First-principles data

| crystal | space group | functional | remark | result |
|---|---|---|---|---|
| half-Heusler ZrPdSn | - | GW (G₀W₀@PBE) | - | calculated E_g^dir 1.587 eV |
| vacancy-ordered double perovskite Cs2TeI6 | - | PBEsol | without LO-TO splitting | top zone-centre optical mode 163 cm-1 |
| B2 ScCu | Pm-3m | PBEsol | - | c44 52.40 GPa; direction-averaged Drude plasma frequency 5.238 eV; orientationally averaged ρλ figure of merit 9.547 10⁻¹⁶ Ω m²; Poisson's ratio from the Hill-averaged bulk and shear moduli 0.307; longitudinal wave velocity of the polycrystalline aggregate 5.359 km s⁻¹; transverse wave speed c_T in a polycrystalline solid 2.830 km s⁻¹ |
| TaRhAl2 | P4/mmm | PET-OMat-S (machine-learned potential) | - | modulus of rigidity (Hill average) 66.68 GPa; Hill Young's modulus E_H 176.8 GPa; c11 244.1 GPa; c12 157.0 GPa; c13 121.8 GPa; c33 237.7 GPa |
| SrAlSi | P-6m2 | r²SCAN | - | ρ_ab (phonon-limited, 300 K) 43.39 uOhm cm; e-ph resistivity at room temperature (I ∥ c) 117.3 uOhm cm; electron-phonon interaction constant lambda 0.808; electronic mean free path at room temperature 3.823 nm |
| intermetallic CuRh | P-3m1, trigonal | PBEsol | - | density of states N(E) averaged over approximately E_F ± 0.2 eV 1.098 states/eV per atom; average band velocity magnitude at E_F 3.377 10⁵ m/s; direction-averaged Drude plasma frequency 6.194 eV; basal-plane Drude plasma energy ħω_p 6.443 eV; intraband plasma frequency ω_p (E ∥ c) 5.665 eV; orientationally averaged ρλ figure of merit 6.633 10⁻¹⁶ Ω m² |
| L11 NiCu | - | EAM (force field) | - | volume 11 A^3/atom |
| Ru3Ag | P4/mmm | LDA | - | density of states N(E) averaged over approximately E_F ± 0.2 eV 1.250 states/eV per atom |